Calculated properties

With DFT (PBEsol), we obtain for ordered PdGe₀.₂₅Si₀.₇₅ [#6] an average volume per atom of 14.9 Å³/atom.
Calculations on GeSi3 [P21/m] (at 1.5 GPa) with GFN1-xTB (tight binding) yield a lowest ω_opt(Γ) (< 0 if imaginary) of 48.62 cm^-1.
With HSE06@PBE, we obtain for HTaO₃ [#148] a theoretical band gap of 4.42 eV. As measured, HTaO3 (phase not stated) has an optical gap of 4.7 eV (powder, described as N-doped, UV-vis diffuse reflectance).
With GFN1-xTB (tight binding), we obtain for Mo3ReS6Se2 [P3m1] (+3% biaxial strain in the (0001) plane) (remark: doubtful: it relaxed to a cell whose proportions differ from the given one's by over 8%) an average volume per atom of 19.1 Å³/atom.